Computed values

PBEsol run on beta-MnO2 [P42/mnm], neutral Mn vacancy, 24-atom cell finished: density of states within about 0.4 eV of the Fermi energy = 0.475 states/eV per atom, spin polarisation near the Fermi level = -15.33 %, total spin magnetic moment of the cell = 3.495 μB, max. atomic spin moment m_s = 1.978 μB
PBEsol run on rhombohedral FeMn₃Si₄ [R3], neutral vacant Si site (next to 1 Fe, 6 Mn and 6 Si), calculated in a cell of 32 atoms finished: density of states within about 0.4 eV of the Fermi energy = 0.874 states/eV per atom, spin polarisation near the Fermi level = -21.89 %, total spin magnetic moment of the cell = 11.37 μB, max. atomic spin moment m_s = 1.258 μB
mBEEF run on tetragonal CoTaTi₂ [P4/mmm] finished: density of states within about 0.4 eV of the Fermi energy = 0.990 states/eV per atom
SCAN+rVV10 run on MgHf5Ir6 [C2/m], Fe substituting for Ir (next to 6 Hf, 4 Ir and 2 Mg), 1 in 12 finished: density of states within about 0.4 eV of the Fermi energy = 0.472 states/eV per atom
r²SCAN run on monoclinic ordered In₀.₆Al₀.₄As [C2/m], neutral vacant As site (site 2 of 3), calculated in a cell of 30 atoms finished: density of states within about 0.4 eV of the Fermi energy = 0.300 states/eV per atom
WC run on tetragonal Zn₃Ni₂Rh [P4/mmm], Pt-on-Ni substitution, 1 in every 8 substituted finished: density of states within about 0.4 eV of the Fermi energy = 0.401 states/eV per atom
optPBE-vdW run on triclinic Pd₃MgP [P1̄] finished: density of states within about 0.4 eV of the Fermi energy = 0.419 states/eV per atom
rVV10 run on HfNi5 [F-43m] finished: density of states within about 0.4 eV of the Fermi energy = 1.308 states/eV per atom, max. atomic spin moment m_s = 0.002 μB